First-principles data

With r2SCAN, we obtain for a Ga atom (bonded to 4 O; 3.04 Å from the defect) at an O vacancy (charge 0; the missing O was bonded to 1 Ga and 2 Zn; nearest metals Ga at 1.5 Å, Zn at 1.5 Å, Zn at 1.9 Å, Ga at 3.0 Å and Zn at 3.3 Å) in amorphous gallium zinc oxide with an atomic Ga:Zn ratio of 1:2 (remark: such values missed their lab check; a learned potential made the glass) a quadrupole coupling C_Q of ⁷¹Ga of -8.1 MHz and a field-gradient asymmetry η of 0.81.
With LAK on r2SCAN geometries, we obtain for a Ga atom (bonded to 4 O at 1.80 to 1.87 Å) (the higher in coupling of 2 such) in amorphous indium gallium oxide with an atomic In:Ga ratio of 1:2 (quenched sample no. 8, free of defects) (remark: such values missed their lab check; a learned potential made the glass) a quadrupole coupling C_Q of ⁷¹Ga of 15.3 MHz.
Calculations on a Ga atom (bonded to 4 O; 3.59 Å from the defect) at an O vacancy holding one H (charge +1; as H on metal; the missing O was bonded to 2 Ga and 1 Zn; nearest metals Zn at 1.7 Å, Ga at 1.8 Å, Ga at 3.1 Å, Ga at 3.3 Å and Ga at 3.3 Å) in amorphous Ga-Zn oxide (Ga:Zn = 2:1) with r2SCAN (remark: such values missed their lab check; a learned potential made the glass) yield a quadrupole coupling C_Q of ⁷¹Ga of -13.9 MHz and a field-gradient asymmetry η of 0.73.
Calculations on a Ga atom (bonded to 5 O at 1.87 to 2.01 Å) in amorphous indium gallium oxide with an atomic In:Ga ratio of 1:1 (quenched sample no. 5, free of defects) with r2SCAN with semicore states (remark: such values missed their lab check; a learned potential made the glass) yield a quadrupole coupling C_Q of ⁷¹Ga of -12.0 MHz.
With r2SCAN, we obtain for a Ga atom (bonded to 4 O; 3.07 Å from the defect) at an O vacancy (charge +2; the missing O was bonded to 3 Ga; nearest metals Ga at 1.6 Å, Ga at 2.1 Å, Ga at 2.2 Å, Ga at 3.1 Å and Ga at 3.3 Å) in amorphous Ga2O3 (remark: such values missed their lab check; a learned potential made the glass; includes a lasting rearrangement of the glass; the sign means little, as η is near 1) a quadrupole coupling C_Q of ⁷¹Ga of -14.4 MHz and a field-gradient asymmetry η of 0.90.
Calculations on a Ga atom (bonded to 4 O; to 5 O without the defect; 2.29 Å from the defect) at an O vacancy (charge +2; the missing O was bonded to 1 In, 2 Ga and 1 Zn; nearest metals In at 2.2 Å, Ga at 2.3 Å, Ga at 2.3 Å, Zn at 2.4 Å and Ga at 3.2 Å) in In-Ga-Zn oxide (amorphous, 1:2:1 metal atomic ratio) with LAK on r2SCAN geometries (remark: such values missed their lab check; a learned potential made the glass; includes a lasting rearrangement of the glass) yield a quadrupole coupling C_Q of ⁷¹Ga of 17.6 MHz.
Calculations on a Ga atom (bonded to 4 O; 2.74 Å from the defect) at interstitial H (charge -1; as H on metal; nearest metals Ga at 1.7 Å, Ga at 1.8 Å, Ga at 2.7 Å, Ga at 2.9 Å and Zn at 3.2 Å) in In-Ga-Zn oxide (amorphous, 1:4:1 metal atomic ratio) with r2SCAN (remark: such values missed their lab check; a learned potential made the glass; usually not the lowest form at this charge) yield a quadrupole coupling C_Q of ⁷¹Ga of 19.5 MHz and a field-gradient asymmetry η of 0.25.
Calculations on a Ga atom (bonded to 5 O; 3.02 Å from the defect) at an O vacancy holding two H (charge 0; as two H on metals; the missing O was bonded to 3 In and 1 Zn; nearest metals Zn at 2.3 Å, In at 2.3 Å, In at 2.4 Å, In at 2.5 Å and In at 3.0 Å) in In-Ga-Zn oxide (amorphous, 1:3:6 metal atomic ratio) with HSE06 on r2SCAN geometries (remark: such values missed their lab check; a learned potential made the glass) yield a quadrupole coupling C_Q of ⁷¹Ga of -19.3 MHz.
Calculations on a Ga atom (bonded to 4 O; 3.77 Å from the defect) at an O vacancy (charge +2; the missing O was bonded to 3 Ga; nearest metals Ga at 1.8 Å, Ga at 2.4 Å, Ga at 2.6 Å, Ga at 2.9 Å and Ga at 3.3 Å) in amorphous gallium zinc oxide with an atomic Ga:Zn ratio of 5:1 with HSE06 on r2SCAN geometries (remark: such values missed their lab check; a learned potential made the glass; includes a lasting rearrangement of the glass) yield a quadrupole coupling C_Q of ⁷¹Ga of 20.0 MHz.
With r2SCAN with semicore states, we obtain for a Ga atom (bonded to 4 O at 1.80 to 1.88 Å) in amorphous indium gallium oxide with an atomic In:Ga ratio of 3:1 (quenched sample no. 7, free of defects) (remark: such values missed their lab check; a learned potential made the glass) a quadrupole coupling C_Q of ⁷¹Ga of 19.4 MHz.
Calculations on a Ga atom (with a share of the trapped electrons; neighbours O at 1.88, 1.97 and 2.03 Å; nearest metal Ga at 2.52 Å; 1.51 Å from the defect) at an O vacancy with one H 2.2 Å away (charge -1; as H on metal; the missing O was bonded to 3 Ga; the metals nearest to the vacant site are Ga at 1.5 Å, Ga at 1.6 Å, Ga at 2.2 Å, In at 3.2 Å and Ga at 3.4 Å) in amorphous indium gallium oxide with an atomic In:Ga ratio of 1:5 with HSE06 on r2SCAN geometries (remark: such values missed their lab check; a learned potential made the glass; metals trap two of the electrons, and in HSE06 such forms are almost never as stable as charge +1) yield a quadrupole coupling C_Q of ⁷¹Ga of 24.8 MHz and a field-gradient asymmetry η of 0.71.
Calculations on a Ga atom (bonded to 4 O; to 6 O without the defect; 2.55 Å from the defect) at an O vacancy (charge 0; the missing O was bonded to 1 In, 2 Ga and 1 Zn; nearest metals Ga at 1.8 Å, In at 1.8 Å, Zn at 2.5 Å, Ga at 2.5 Å and Ga at 3.5 Å) in In-Ga-Zn oxide (amorphous, 3:2:1 metal atomic ratio) with r2SCAN (remark: such values missed their lab check; a learned potential made the glass) yield a quadrupole coupling C_Q of ⁷¹Ga of -19.5 MHz and a field-gradient asymmetry η of 0.41.
With LAK on r2SCAN geometries, we obtain for a Ga atom (bonded to 5 O; to 4 O without the defect; 3.25 Å from the defect) at an O vacancy (charge +2; the missing O was bonded to 2 In and 1 Ga; nearest metals Ga at 2.0 Å, In at 2.3 Å, In at 2.5 Å, Ga at 2.7 Å and In at 3.0 Å) in amorphous indium gallium oxide with an atomic In:Ga ratio of 2:1 (remark: such values missed their lab check; a learned potential made the glass; the sign means little, as η is near 1) a quadrupole coupling C_Q of ⁷¹Ga of -21.6 MHz.
With HSE06 on r2SCAN geometries, we obtain for a Ga atom (bonded to 5 O; 3.47 Å from the defect) at interstitial H (charge +1; as a hydroxyl; nearest metals Ga at 2.6 Å, Ga at 2.6 Å, In at 2.7 Å, Zn at 2.8 Å and Ga at 2.8 Å) in In-Ga-Zn oxide (amorphous, 2:3:1 metal atomic ratio) (remark: such values missed their lab check; a learned potential made the glass; includes a lasting rearrangement of the glass) a quadrupole coupling C_Q of ⁷¹Ga of -15.4 MHz.
With LAK on r2SCAN geometries, we obtain for a Ga atom (with a share of the trapped electrons; neighbours O at 1.87, 1.92 and 1.94 Å; nearest metal Ga at 2.46 Å; 4.96 Å from the defect) at interstitial H (charge -1; as a hydroxyl; nearest metals Zn at 2.4 Å, Zn at 2.5 Å, Ga at 2.6 Å, Ga at 2.8 Å and Zn at 3.0 Å) in amorphous gallium zinc oxide with an atomic Ga:Zn ratio of 1:1 (remark: such values missed their lab check; a learned potential made the glass; metals trap two of the electrons; includes a lasting rearrangement of the glass; the sign means little, as η is near 1) a quadrupole coupling C_Q of ⁷¹Ga of 27.6 MHz and a field-gradient asymmetry η of 0.94.
Calculations on a Ga atom (neighbours O at 1.83, 1.84, 1.85 and 1.90 Å; nearest metal Zn at 2.73 Å; 3.41 Å from the defect) at interstitial H (charge +1; as a hydroxyl; nearest metals Zn at 2.5 Å, Zn at 2.5 Å, Zn at 2.6 Å, Zn at 2.8 Å and Zn at 2.9 Å) in amorphous gallium zinc oxide with an atomic Ga:Zn ratio of 1:5 with LAK on r2SCAN geometries (remark: such values missed their lab check; a learned potential made the glass; includes a lasting rearrangement of the glass) yield a quadrupole coupling C_Q of ⁷¹Ga of 18.0 MHz and a field-gradient asymmetry η of 0.44.